First-principles data

r2SCAN gives ordered In0.5GaAl0.5O3 (Pna21, #33) a volume per atom of 11 Å³/atom.
r²SCAN+U predicts that Cs6Fe9O16 (R32) has a volume per atom of 18 Å³/atom.
r²SCAN+rVV10 predicts that AlScP (P4/nmm, #129) has a volume per atom of 17 Å³/atom.
r2SCAN gives Co2CaNaN2 (P42/nnm, #134) a volume per atom of 14 Å³/atom.